Computed values

[ωB97X] Ge6SeS5 [Cm] (remark: doubtful: it includes the strain energy of another functional's geometry): energy relative to the composition-weighted average of GeSe and GeS in their R-3m forms = 1.296 meV per atom